Relaxed structures from a DFT study of these cases:
- MoCl5 adsorbed on a full inhibitor layer of FC6H4NH2 (bound by FC6H4NH2 + OH* → C6H5NF* + H2O; 3.6 per nm²) on amorphous Al2O3 with 7.2 OH per nm²
- the reaction MoCl5 → MoCl4* + Cl* at a full inhibitor layer of FC6H4NH2 (bound by FC6H4NH2 + OH* → C6H5NF* + H2O; 3.6 per nm²) on amorphous Al2O3 with 7.2 OH per nm²
- the reaction [C6H5FN]* + MoCl5 → Cl* + [C6H5FN]MoCl4 at a full inhibitor layer of FC6H4NH2 (bound by FC6H4NH2 + OH* → C6H5NF* + H2O; 3.6 per nm²) on amorphous Al2O3 with 7.2 OH per nm²
- the reaction O-H* + MoCl5 → O-MoCl4* + HCl at a full inhibitor layer of FC6H4NH2 (bound by FC6H4NH2 + OH* → C6H5NF* + H2O; 3.6 per nm²) on amorphous Al2O3 with 7.2 OH per nm²
- MoCl5 adsorbed on a full inhibitor layer of FC6H4NH2 (bound by FC6H4NH2 + OH* → C6H5NF* + H2O; 3.6 per nm²), less one molecule per cell, on amorphous Al2O3 with 7.2 OH per nm²
- the reaction MoCl5 → MoCl4* + Cl* at a full inhibitor layer of FC6H4NH2 (bound by FC6H4NH2 + OH* → C6H5NF* + H2O; 3.6 per nm²), less one molecule per cell, on amorphous Al2O3 with 7.2 OH per nm²
- the reaction [C6H5FN]* + MoCl5 → Cl* + [C6H5FN]MoCl4 at a full inhibitor layer of FC6H4NH2 (bound by FC6H4NH2 + OH* → C6H5NF* + H2O; 3.6 per nm²), less one molecule per cell, on amorphous Al2O3 with 7.2 OH per nm²
- the reaction O-H* + MoCl5 → O-MoCl4* + HCl at a full inhibitor layer of FC6H4NH2 (bound by FC6H4NH2 + OH* → C6H5NF* + H2O; 3.6 per nm²), less one molecule per cell, on amorphous Al2O3 with 7.2 OH per nm²

They can include metastable forms and reference structures, such as a clean host or a free molecule. Learned potentials proposed many of the starting structures, and made any amorphous part.

A slab (Al36C24Cl5F4H30MoN4O57, net moment 1 μB), relaxed in r2SCAN+rVV10 with the first 52 atoms held:
161
Lattice="10.3634 0 0 -0.0736 10.699 0 0 0 32.5" pbc="T T F"
H 0.559 4.656 6
H 9.607 0.713 6.199
H 5.632 10.403 6.731
O 0.467 5.129 6.829
O 9.748 10.666 6.761
H 9.216 6.821 7.071
O 5.081 10.394 7.52
H 5.85 3.325 7.611
H 1.074 0.032 7.696
O 8.667 6.339 7.703
O 9.895 2.857 7.856
O 7.309 9.059 7.923
O 7.394 1.112 8.008
O 5.21 2.731 8.013
O 2.407 3.369 8.13
Al 9.449 4.684 8.081
Al 1.776 5.05 8.104
O 2.843 6.349 8.106
Al 8.641 10.293 8.097
O 1.708 0.529 8.281
Al 1.059 2.227 8.485
Al 5.694 1.061 8.626
O 7.882 4.029 8.639
O 9.609 8.793 8.656
Al 8.473 2.212 8.85
Al 5.698 9.097 8.78
Al 8.071 7.672 8.858
O 3.776 9.044 9.201
Al 3.864 3.176 9.336
O 0.419 4.942 9.326
O 9.387 0.712 9.424
Al 3.141 7.388 9.432
O 4.031 1.361 9.509
O 6.329 7.542 9.528
Al 2.936 10.63 9.5
O 5.972 10.427 9.972
Al 6.879 4.149 10.114
O 0.801 2.328 10.245
O 5.134 4.168 10.174
Al 10.305 8.272 10.16
O 1.593 7.613 10.329
O 9.011 7.104 10.36
O 7.605 2.534 10.503
O 2.728 4.054 10.619
Al 0.226 0.58 10.739
O 4.096 6.629 10.674
Al 0.954 4.024 10.781
O 1.936 10.629 10.955
O 7.274 5.504 11.122
Al 5.875 6.843 11.183
O 9.971 9.604 11.252
Al 4.009 4.947 11.604
Al 8.9 5.939 11.715
Al 5.891 10.135 11.651
O 10.062 4.537 11.941
Al 8.038 1.798 12.079
Al 1.992 7.207 12.065
O 9.756 1.286 12.237
O 6.388 8.458 12.179
O 6.926 0.529 12.583
O 5.267 5.948 12.589
O 0.281 7.403 12.639
Al 2.545 10.416 12.632
O 4.399 10.559 12.56
O 4.553 3.547 12.742
O 2.549 5.677 12.724
O 2.798 8.566 12.868
Al 10.135 9.101 12.896
O 7.663 3.09 13.187
O 2.301 1.424 13.295
O 8.637 5.937 13.505
O 0.931 10.191 13.55
Al 3.523 2.547 13.737
Al 0.387 1.171 13.771
Al 6.044 3.318 13.766
Al 9.7 4.334 13.799
Al 7.148 8.515 13.822
O 8.889 8.626 14.018
Al 5.343 0.19 14.104
Al 5.224 6.167 14.273
O 0.166 2.836 14.409
O 5.058 1.89 14.488
O 0.535 5.433 14.53
Al 10.138 7.048 14.545
Al 2.278 5.522 14.612
Al 2.859 8.301 14.635
O 2.615 3.722 14.705
O 6.578 7.155 14.743
H 1.673 3.365 14.75
O 6.625 9.942 14.793
O 6.073 4.715 14.88
O 3.69 6.705 14.9
O 3.926 9.749 15.017
O 9.463 0.765 15.062
Al 7.692 5.65 15.063
O 1.292 7.808 15.144
O 8.648 4.175 15.341
Al 9.135 2.508 15.678
Al 7.963 10.678 15.718
O 7.488 1.697 16.027
H 4.096 9.896 15.967
N 8.881 6.803 16.093
H 8.502 7.75 16.173
H 6.652 1.959 16.425
H 4.387 4.091 16.364
N 2.093 5.48 16.735
Cl 2.272 1.336 16.768
H 6.245 8.151 16.832
H 1.185 5.036 16.872
H 1.882 6.466 16.909
H 0.533 3.015 17.333
N 8.322 9.783 17.277
N 9.941 2.677 17.397
C 4.178 4.319 17.396
C 9.23 6.488 17.45
Cl 5.214 0.428 17.62
H 0.345 8.032 17.585
C 3.028 5.01 17.749
H 7.731 4.962 17.675
H 9.19 10.119 17.691
C 6.525 8.248 17.875
Cl 3.044 8.593 17.985
H 5.974 3.358 18.126
C 10.171 7.264 18.129
C 8.497 5.548 18.172
C 7.585 9.102 18.231
H 7.655 1.633 18.322
C 5.073 3.902 18.376
Mo 2.988 0.096 18.527
H 5.073 6.813 18.552
C 9.607 2.507 18.687
C 5.855 7.506 18.831
C 8.356 1.957 19.075
C 2.769 5.259 19.096
H 1.119 3.289 19.44
H 1.87 5.792 19.373
Cl 0.769 10.462 19.392
C 8.683 5.38 19.536
C 0.013 7.106 19.493
C 7.904 9.211 19.599
C 0.154 2.88 19.721
C 4.794 4.173 19.7
H 8.716 9.859 19.897
H 0.713 7.736 20.028
H 8.082 4.683 20.106
C 3.645 4.838 20.085
C 9.629 6.163 20.17
C 6.205 7.646 20.161
C 8.04 1.791 20.403
Cl 3.743 0.954 20.474
F 5.664 3.777 20.645
C 7.217 8.5 20.563
H 7.087 1.372 20.701
C 10.203 2.719 21.047
H 3.462 5.043 21.131
F 5.556 6.921 21.097
C 8.964 2.175 21.372
F 9.813 6.013 21.497
H 7.469 8.585 21.613
H 0.528 2.997 21.833
F 8.651 2.01 22.66

A slab (Al36C24Cl5F4H30MoN4O57, net moment 1 μB), relaxed in r2SCAN+rVV10 with the first 52 atoms held:
161
Lattice="10.3634 0 0 -0.0736 10.699 0 0 0 32.5" pbc="T T F"
H 0.559 4.656 6
H 9.607 0.713 6.199
H 5.632 10.403 6.731
O 0.467 5.129 6.829
O 9.748 10.666 6.761
H 9.216 6.821 7.071
O 5.081 10.394 7.52
H 5.85 3.325 7.611
H 1.074 0.032 7.696
O 8.667 6.339 7.703
O 9.895 2.857 7.856
O 7.309 9.059 7.923
O 7.394 1.112 8.008
O 5.21 2.731 8.013
O 2.407 3.369 8.13
Al 9.449 4.684 8.081
Al 1.776 5.05 8.104
O 2.843 6.349 8.106
Al 8.641 10.293 8.097
O 1.708 0.529 8.281
Al 1.059 2.227 8.485
Al 5.694 1.061 8.626
O 7.882 4.029 8.639
O 9.609 8.793 8.656
Al 8.473 2.212 8.85
Al 5.698 9.097 8.78
Al 8.071 7.672 8.858
O 3.776 9.044 9.201
Al 3.864 3.176 9.336
O 0.419 4.942 9.326
O 9.387 0.712 9.424
Al 3.141 7.388 9.432
O 4.031 1.361 9.509
O 6.329 7.542 9.528
Al 2.936 10.63 9.5
O 5.972 10.427 9.972
Al 6.879 4.149 10.114
O 0.801 2.328 10.245
O 5.134 4.168 10.174
Al 10.305 8.272 10.16
O 1.593 7.613 10.329
O 9.011 7.104 10.36
O 7.605 2.534 10.503
O 2.728 4.054 10.619
Al 0.226 0.58 10.739
O 4.096 6.629 10.674
Al 0.954 4.024 10.781
O 1.936 10.629 10.955
O 7.274 5.504 11.122
Al 5.875 6.843 11.183
O 9.971 9.604 11.252
Al 4.009 4.947 11.604
Al 5.884 10.09 11.632
Al 8.901 5.959 11.735
O 10.044 4.54 11.935
Al 8.031 1.833 12.079
Al 1.965 7.187 12.056
O 9.726 1.285 12.207
O 6.413 8.459 12.201
O 6.871 0.57 12.565
O 5.258 5.978 12.617
O 0.242 7.375 12.608
O 4.422 10.527 12.58
O 4.571 3.561 12.73
O 2.528 5.655 12.695
Al 2.558 10.389 12.654
O 2.771 8.54 12.856
Al 10.129 9.082 12.895
O 7.642 3.096 13.207
O 2.316 1.403 13.273
O 8.604 5.923 13.536
O 0.913 10.195 13.527
Al 0.379 1.174 13.708
Al 3.533 2.54 13.692
Al 6.037 3.384 13.803
Al 9.674 4.333 13.8
Al 5.558 0.357 13.934
Al 7.135 8.521 13.879
O 8.878 8.612 14.012
O 0.177 2.837 14.32
Al 5.206 6.202 14.315
O 5.071 1.93 14.482
O 0.517 5.443 14.516
Al 10.087 7.042 14.549
H 1.618 3.321 14.631
O 2.574 3.679 14.616
Al 2.259 5.466 14.571
Al 2.774 8.289 14.631
O 6.562 7.181 14.817
O 6.639 10.015 14.79
O 6.062 4.751 14.919
O 3.621 6.696 14.886
O 9.452 0.777 14.997
Al 7.688 5.632 15.137
O 1.194 7.868 15.134
O 3.668 9.775 15.083
O 8.67 4.143 15.379
Al 9.259 2.498 15.72
Al 8.074 0.009 15.764
H 3.416 10.206 15.908
N 8.888 6.788 16.137
O 7.596 1.691 16.241
H 8.481 7.72 16.268
H 0.847 0.23 16.457
N 2.15 5.195 16.685
H 1.372 4.541 16.787
H 5.635 9.515 16.886
H 2.782 2.621 17.014
H 7.154 1.958 17.053
H 1.849 6.063 17.125
N 8.288 9.627 17.2
N 10.264 2.612 17.288
C 3.327 4.676 17.312
H 0.522 8.092 17.285
C 3.544 3.303 17.364
C 9.484 6.491 17.412
C 1.12 0.514 17.469
H 9.222 9.64 17.595
C 4.285 5.551 17.806
H 4.108 6.617 17.787
C 5.99 9.147 17.842
H 2.108 9.381 17.837
H 4.916 1.739 17.944
C 4.734 2.805 17.866
H 10.014 3.411 17.862
H 8.188 4.849 17.858
C 0.142 7.3 17.917
C 0.664 1.737 18.011
C 7.367 9.143 18.123
C 8.992 5.472 18.221
C 1.796 10.338 18.24
C 5.685 3.705 18.3
C 5.484 5.069 18.315
H 4.017 8.677 18.559
F 6.887 3.205 18.705
H 6.23 5.743 18.722
C 5.078 8.652 18.759
C 0.679 7.085 19.183
C 1.047 2.044 19.34
C 7.779 8.622 19.364
C 9.504 5.245 19.495
H 1.468 7.709 19.589
H 8.833 8.622 19.612
C 2.106 10.664 19.554
H 0.73 2.985 19.775
Cl 8.498 0.991 19.938
C 0.17 6.051 19.951
C 5.524 8.126 19.957
C 1.794 1.172 20.108
H 9.105 4.471 20.14
C 6.87 8.11 20.276
F 2.771 9.771 20.305
F 4.63 7.612 20.819
Cl 5.431 1.028 20.906
H 2.058 1.408 21.131
F 0.677 5.834 21.169
H 7.196 7.708 21.227
Mo 7.456 1.888 21.708
Cl 6.542 3.95 21.767
Cl 9.505 2.806 22.38
Cl 7.29 0.723 23.597

A slab (Al36C24Cl5F4H30MoN4O57, net moment 2.9 μB), relaxed in r2SCAN+rVV10 with the first 52 atoms held:
161
Lattice="10.3634 0 0 -0.0736 10.699 0 0 0 32.5" pbc="T T F"
H 0.559 4.656 6
H 9.607 0.713 6.199
H 5.632 10.403 6.731
O 0.467 5.129 6.829
O 9.748 10.666 6.761
H 9.216 6.821 7.071
O 5.081 10.394 7.52
H 5.85 3.325 7.611
H 1.074 0.032 7.696
O 8.667 6.339 7.703
O 9.895 2.857 7.856
O 7.309 9.059 7.923
O 7.394 1.112 8.008
O 5.21 2.731 8.013
O 2.407 3.369 8.13
Al 9.449 4.684 8.081
Al 1.776 5.05 8.104
O 2.843 6.349 8.106
Al 8.641 10.293 8.097
O 1.708 0.529 8.281
Al 1.059 2.227 8.485
Al 5.694 1.061 8.626
O 7.882 4.029 8.639
O 9.609 8.793 8.656
Al 8.473 2.212 8.85
Al 5.698 9.097 8.78
Al 8.071 7.672 8.858
O 3.776 9.044 9.201
Al 3.864 3.176 9.336
O 0.419 4.942 9.326
O 9.387 0.712 9.424
Al 3.141 7.388 9.432
O 4.031 1.361 9.509
O 6.329 7.542 9.528
Al 2.936 10.63 9.5
O 5.972 10.427 9.972
Al 6.879 4.149 10.114
O 0.801 2.328 10.245
O 5.134 4.168 10.174
Al 10.305 8.272 10.16
O 1.593 7.613 10.329
O 9.011 7.104 10.36
O 7.605 2.534 10.503
O 2.728 4.054 10.619
Al 0.226 0.58 10.739
O 4.096 6.629 10.674
Al 0.954 4.024 10.781
O 1.936 10.629 10.955
O 7.274 5.504 11.122
Al 5.875 6.843 11.183
O 9.971 9.604 11.252
Al 4.009 4.947 11.604
Al 8.903 5.948 11.722
Al 5.904 10.136 11.653
O 10.06 4.541 11.945
Al 8.042 1.796 12.075
Al 1.976 7.195 12.07
O 9.762 1.302 12.215
O 6.375 8.45 12.184
O 4.404 10.554 12.544
O 6.972 0.503 12.567
O 5.264 5.946 12.594
O 0.252 7.385 12.63
Al 2.544 10.392 12.639
O 4.553 3.547 12.737
O 2.53 5.655 12.718
O 2.777 8.546 12.88
Al 10.117 9.092 12.896
O 7.67 3.073 13.211
O 2.298 1.413 13.294
O 8.628 5.921 13.522
O 0.912 10.189 13.539
Al 0.383 1.171 13.73
Al 3.52 2.543 13.716
Al 6.041 3.317 13.764
Al 9.697 4.338 13.8
Al 7.116 8.518 13.832
O 8.857 8.632 14.009
Al 5.263 0.168 14.131
Al 5.211 6.166 14.28
O 0.17 2.833 14.381
O 5.053 1.887 14.474
Al 10.113 7.039 14.545
O 0.532 5.428 14.551
Al 2.277 5.496 14.61
H 1.649 3.342 14.709
O 2.601 3.688 14.713
Al 2.817 8.304 14.666
O 6.559 7.157 14.767
O 6.57 9.948 14.806
O 6.067 4.71 14.884
O 3.661 6.697 14.876
O 9.427 0.774 14.998
O 3.778 9.851 14.955
Al 7.679 5.64 15.085
O 1.236 7.828 15.134
O 8.657 4.166 15.377
Al 9.141 2.493 15.641
Al 7.941 10.69 15.686
H 3.777 10.14 15.897
O 7.516 1.695 16.122
N 8.855 6.816 16.092
H 8.455 7.756 16.151
H 4.266 3.78 16.423
H 6.671 1.966 16.493
N 2.143 5.433 16.763
H 1.268 4.931 16.919
H 0.829 2.741 17.047
H 1.885 6.403 16.959
H 6.081 8.525 17.228
N 8.423 9.815 17.213
N 10.213 2.55 17.255
Cl 4.677 0.653 17.383
C 4.182 4.183 17.419
C 9.262 6.566 17.445
H 0.44 8.051 17.404
H 9.381 10.048 17.46
Cl 3.309 8.356 17.561
C 3.134 5.028 17.753
H 7.73 5.103 17.83
C 10.262 7.347 18.026
H 5.948 3.164 18.146
C 6.523 8.669 18.208
C 8.543 5.687 18.253
C 7.745 9.346 18.326
C 5.132 3.835 18.376
H 7.979 1.788 18.479
C 10.004 2.565 18.577
C 8.757 2.155 19.135
H 1.638 3.271 19.052
C 3.034 5.502 19.063
Cl 1.924 0.194 19.211
H 5.103 7.374 19.204
H 2.219 6.158 19.332
C 5.917 8.076 19.327
Mo 3.922 9.876 19.278
C 0.173 7.26 19.384
C 0.679 2.984 19.467
C 8.81 5.582 19.612
C 8.303 9.461 19.613
C 5.011 4.328 19.658
H 9.243 9.992 19.727
H 0.919 7.894 19.849
C 3.967 5.155 20.029
C 9.811 6.368 20.149
H 8.228 4.93 20.25
Cl 5.301 0.597 20.513
C 8.569 2.168 20.494
F 5.939 3.994 20.575
C 6.55 8.166 20.565
C 7.72 8.879 20.726
C 0.479 3.024 20.822
H 7.636 1.843 20.934
H 3.905 5.544 21.037
Cl 3.168 8.567 21.03
C 9.607 2.61 21.318
H 1.253 3.351 21.503
F 10.066 6.279 21.47
F 6.031 7.511 21.613
H 8.183 8.943 21.702
F 9.407 2.629 22.631

A slab (Al36C24F4H30N4O57), relaxed in r2SCAN+rVV10 with the first 52 atoms held:
155
Lattice="10.3634 0 0 -0.0736 10.699 0 0 0 30" pbc="T T F"
H 0.559 4.656 6
H 9.607 0.713 6.199
H 5.632 10.403 6.731
O 0.467 5.129 6.829
O 9.748 10.666 6.761
H 9.216 6.821 7.071
O 5.081 10.394 7.52
H 5.85 3.325 7.611
H 1.074 0.032 7.696
O 8.667 6.339 7.703
O 9.895 2.857 7.856
O 7.309 9.059 7.923
O 7.394 1.112 8.008
O 5.21 2.731 8.013
O 2.407 3.369 8.13
Al 9.449 4.684 8.081
Al 1.776 5.05 8.104
O 2.843 6.349 8.106
Al 8.641 10.293 8.097
O 1.708 0.529 8.281
Al 1.059 2.227 8.485
Al 5.694 1.061 8.626
O 7.882 4.029 8.639
O 9.609 8.793 8.656
Al 8.473 2.212 8.85
Al 5.698 9.097 8.78
Al 8.071 7.672 8.858
O 3.776 9.044 9.201
Al 3.864 3.176 9.336
O 0.419 4.942 9.326
O 9.387 0.712 9.424
Al 3.141 7.388 9.432
O 4.031 1.361 9.509
O 6.329 7.542 9.528
Al 2.936 10.63 9.5
O 5.972 10.427 9.972
Al 6.879 4.149 10.114
O 0.801 2.328 10.245
O 5.134 4.168 10.174
Al 10.305 8.272 10.16
O 1.593 7.613 10.329
O 9.011 7.104 10.36
O 7.605 2.534 10.503
O 2.728 4.054 10.619
Al 0.226 0.58 10.739
O 4.096 6.629 10.674
Al 0.954 4.024 10.781
O 1.936 10.629 10.955
O 7.274 5.504 11.122
Al 5.875 6.843 11.183
O 9.971 9.604 11.252
Al 4.009 4.947 11.604
Al 5.884 10.094 11.634
Al 8.899 5.959 11.733
O 10.055 4.554 11.937
Al 8.024 1.833 12.083
Al 1.969 7.189 12.061
O 9.723 1.29 12.2
O 6.411 8.46 12.198
O 6.869 0.566 12.576
O 5.259 5.975 12.615
O 0.256 7.388 12.626
O 4.416 10.53 12.572
O 4.564 3.562 12.738
O 2.533 5.655 12.703
Al 2.556 10.395 12.65
O 2.773 8.544 12.864
Al 10.13 9.09 12.897
O 7.629 3.104 13.195
O 2.316 1.412 13.265
O 8.614 5.934 13.532
O 0.914 10.206 13.524
Al 0.382 1.191 13.697
Al 3.53 2.542 13.702
Al 6.032 3.38 13.803
Al 9.699 4.358 13.802
Al 5.533 0.339 13.949
Al 7.136 8.521 13.875
O 8.879 8.623 14.016
O 0.196 2.858 14.304
Al 5.206 6.199 14.311
O 5.064 1.925 14.491
O 0.534 5.466 14.534
Al 2.275 5.462 14.581
Al 10.102 7.066 14.575
Al 2.778 8.299 14.638
H 1.624 3.322 14.654
O 2.586 3.675 14.652
O 6.56 7.18 14.807
O 6.628 10.002 14.795
O 6.06 4.749 14.925
O 3.625 6.702 14.891
O 9.452 0.805 14.968
Al 7.69 5.639 15.12
O 3.704 9.78 15.072
O 1.201 7.899 15.172
O 8.679 4.157 15.364
Al 8.08 0.022 15.721
Al 9.269 2.514 15.709
H 3.499 10.195 15.918
N 8.874 6.791 16.141
O 7.571 1.706 16.164
H 1.04 0.309 16.331
H 8.493 7.737 16.277
N 2.162 5.216 16.705
H 6.949 2.027 16.822
H 1.395 4.546 16.804
H 5.811 9.127 17.015
H 1.829 6.088 17.112
N 8.42 9.669 17.136
H 2.793 2.666 17.165
N 10.267 2.586 17.267
C 1.178 0.498 17.391
C 3.324 4.735 17.389
C 9.409 6.457 17.432
H 0.49 8.024 17.39
H 9.379 9.782 17.448
C 3.536 3.366 17.524
H 2.22 9.371 17.689
H 8.049 4.84 17.804
H 4.1 6.698 17.782
H 9.967 3.331 17.885
C 4.263 5.632 17.884
C 0.599 1.637 17.99
C 0.066 7.23 17.99
C 6.227 9.086 18.018
C 4.684 2.893 18.145
C 1.814 10.267 18.149
C 8.855 5.44 18.205
C 7.594 9.338 18.21
H 4.847 1.831 18.294
C 5.414 5.177 18.515
C 5.603 3.81 18.621
H 6.135 5.872 18.927
H 4.345 8.59 18.963
C 5.406 8.76 19.091
F 6.727 3.342 19.218
C 0.542 6.986 19.274
C 0.795 1.796 19.378
C 9.309 5.183 19.495
C 8.107 9.235 19.512
C 1.957 10.46 19.509
H 1.328 7.587 19.716
H 9.16 9.439 19.681
H 0.378 2.67 19.866
C -0.028 5.957 20.004
C 1.498 0.875 20.134
H 8.857 4.41 20.102
F 2.61 9.535 20.252
C 5.952 8.652 20.355
C 7.298 8.883 20.581
H 1.63 1.007 21.2
F 0.417 5.71 21.248
F 5.156 8.313 21.392
H 7.697 8.799 21.584

A slab (Al36C24Cl5F4H30MoN4O57, net moment 1 μB), relaxed in r2SCAN+rVV10 with the first 52 atoms held:
161
Lattice="10.3634 0 0 -0.0736 10.699 0 0 0 32.5" pbc="T T F"
H 0.559 4.656 6
H 9.607 0.713 6.199
H 5.632 10.403 6.731
O 0.467 5.129 6.829
O 9.748 10.666 6.761
H 9.216 6.821 7.071
O 5.081 10.394 7.52
H 5.85 3.325 7.611
H 1.074 0.032 7.696
O 8.667 6.339 7.703
O 9.895 2.857 7.856
O 7.309 9.059 7.923
O 7.394 1.112 8.008
O 5.21 2.731 8.013
O 2.407 3.369 8.13
Al 9.449 4.684 8.081
Al 1.776 5.05 8.104
O 2.843 6.349 8.106
Al 8.641 10.293 8.097
O 1.708 0.529 8.281
Al 1.059 2.227 8.485
Al 5.694 1.061 8.626
O 7.882 4.029 8.639
O 9.609 8.793 8.656
Al 8.473 2.212 8.85
Al 5.698 9.097 8.78
Al 8.071 7.672 8.858
O 3.776 9.044 9.201
Al 3.864 3.176 9.336
O 0.419 4.942 9.326
O 9.387 0.712 9.424
Al 3.141 7.388 9.432
O 4.031 1.361 9.509
O 6.329 7.542 9.528
Al 2.936 10.63 9.5
O 5.972 10.427 9.972
Al 6.879 4.149 10.114
O 0.801 2.328 10.245
O 5.134 4.168 10.174
Al 10.305 8.272 10.16
O 1.593 7.613 10.329
O 9.011 7.104 10.36
O 7.605 2.534 10.503
O 2.728 4.054 10.619
Al 0.226 0.58 10.739
O 4.096 6.629 10.674
Al 0.954 4.024 10.781
O 1.936 10.629 10.955
O 7.274 5.504 11.122
Al 5.875 6.843 11.183
O 9.971 9.604 11.252
Al 4.009 4.947 11.604
Al 5.879 10.098 11.624
Al 8.908 5.955 11.717
O 10.021 4.517 11.924
Al 8.035 1.83 12.065
Al 1.991 7.233 12.126
O 9.722 1.301 12.212
O 6.396 8.45 12.168
O 4.415 10.545 12.528
O 6.877 0.572 12.572
O 5.27 5.947 12.599
O 0.233 7.377 12.614
O 4.524 3.567 12.705
O 2.519 5.649 12.699
Al 2.541 10.372 12.7
Al 10.111 9.079 12.907
O 2.766 8.527 13.077
O 2.256 1.459 13.202
O 7.658 3.143 13.152
O 8.579 5.936 13.515
O 0.878 10.206 13.531
Al 0.365 1.175 13.724
Al 3.507 2.537 13.687
Al 6.027 3.424 13.701
Al 9.621 4.284 13.766
Al 7.104 8.487 13.828
Al 5.531 0.38 13.916
O 8.84 8.601 14.022
Al 5.151 6.185 14.28
O 5.121 1.998 14.427
O 0.129 2.814 14.409
O 0.472 5.387 14.454
Al 10.044 6.986 14.523
Al 2.213 5.427 14.56
O 2.597 3.65 14.718
H 1.658 3.287 14.759
O 6.508 7.163 14.774
O 6.575 9.945 14.754
O 6.022 4.737 14.894
O 3.591 6.584 14.921
O 9.41 0.745 14.999
Al 2.731 8.233 15.015
Al 7.635 5.627 15.078
O 1.089 7.782 15.191
Cl 3.526 10.406 15.228
O 8.597 4.14 15.339
Al 9.112 2.478 15.665
Al 7.924 10.677 15.664
O 7.421 1.679 15.953
N 8.809 6.713 16.143
H 6.55 2.021 16.171
H 8.467 7.668 16.242
H 4.511 4.795 16.622
H 0.93 4.933 16.718
N 1.867 5.337 16.682
H 6.271 8.271 16.79
H 1.69 6.322 16.902
O 3.29 8.296 16.874
H 3.584 7.431 17.182
N 8.278 9.928 17.306
H 0.552 2.387 17.388
N 9.899 2.39 17.386
C 9.193 6.345 17.48
C 4.035 4.557 17.562
H 7.842 4.683 17.643
Cl 1.22 10.346 17.617
C 2.668 4.74 17.728
H 0.226 7.952 17.661
H 9.092 10.37 17.724
C 6.616 8.259 17.816
Cl 5.047 0.241 18.111
H 7.33 2.147 18.128
C 8.559 5.308 18.164
C 10.102 7.139 18.187
C 7.645 9.135 18.217
H 5.35 6.627 18.41
H 5.876 3.926 18.508
C 9.435 2.085 18.622
C 4.805 4.053 18.605
Mo 3.154 9.646 18.559
C 6.086 7.36 18.709
C 8.048 1.97 18.909
C 2.068 4.364 18.927
H 0.998 4.48 19.045
H 1.04 1.881 19.506
C 8.793 5.078 19.515
C -0.022 6.929 19.538
C 8.038 9.139 19.574
C 10.339 1.839 19.694
C 4.189 3.734 19.8
Cl 3.198 7.75 19.797
H 8.841 9.798 19.882
C 2.824 3.863 19.976
C 6.509 7.381 20.033
H 8.268 4.303 20.057
H 0.641 7.569 20.102
C 7.597 1.627 20.166
C 9.678 5.903 20.179
H 6.54 1.527 20.374
Cl 2.893 0.224 20.501
C 7.46 8.28 20.487
F 4.937 3.279 20.816
H 2.372 3.584 20.919
F 5.997 6.481 20.883
C 9.895 1.508 20.954
C 8.525 1.406 21.176
F 9.89 5.707 21.494
H 7.765 8.265 21.525
H 0.231 1.302 21.755
F 8.091 1.063 22.392
